GaAlP2 (I-42d) by MS2 -> energy relative to the P-4m2 structure -0.42 meV/atom
Al₂Ru₂La (I4/mmm, tetragonal), in the unit cell of LaRu₂Ga₂ by PBEsol -> density of states within about 0.2 eV of the Fermi level 0.636 states/eV per atom, Drude plasma energy (mean over directions) 3.818 eV, Drude plasma energy (in the basal plane) 3.301 eV, Drude plasma energy (along c) 4.685 eV, resistivity times mean free path, ρλ (mean over directions) 14.54 10⁻¹⁶ Ω m², resistivity times mean free path, ρλ (in the basal plane) 20.32 10⁻¹⁶ Ω m²
AlGa₂YAs₄ (I4̄2m, tetragonal) by r²SCAN+SOC -> calculated smallest direct gap 1.037 eV
Bi₂O₂Se (I4/mmm, tetragonal), sheared by +3.6% between the [100] and [001] axes by PBEsol (remark: without LO-TO splitting) -> top optical phonon 435 cm-1
Zn₃CuIr₂ (Cmmm, orthorhombic) by optB86b-vdW -> calculated band gap 0.00 eV
InNbTaC (P6̄m2, hexagonal) by PET-MAD-S 1.6 (machine-learned potential) -> elastic constant C44 79.04 GPa, Poisson's ratio (Hill average) 0.269, longitudinal speed of sound in a polycrystal 4.582 km/s, transverse speed of sound in a polycrystal 2.578 km/s, elastic Debye temperature 340.9 K
Sn₃S₂Se₂Te₂ (P3m1, trigonal) by r²SCAN+rVV10 -> density 5.657 g/cm³, mean distance to the nearest neighbour 2.724 Å, lattice constant a 3.857 Å, lattice constant c 18.99 Å, mean distance from the Sn site to its first shell of neighbours 2.725 Å
Mo₆WCo (C2/m, monoclinic) by r²SCAN (remark: not the ground state) -> volume 15.2 Å³/atom
AlK₂NaF₆ (Fm3̄m, cubic) by r²SCAN+rVV10 -> energy of formation -3.52 eV/atom
FeMn₂Ge (F4̄3m, cubic) by HSE12 -> calculated band gap 0.00 eV
NbTiSiGe (Pmm2, orthorhombic) by HSE06 (remark: doubtful) -> volume 15.7 Å³/atom
Be₄TeO₃ (Amm2, orthorhombic) by SOGGA11-X -> median energy of the optical transitions 9.549 eV